DFT-PBEsol predicts that LiCu3Al4O8 [C2] (-0.5% biaxial strain in the (010) plane) has a strain energy of 0.412 meV atom⁻¹ and a mean in-plane stress σ_∥ (positive = tensile) of -1.005 GPa.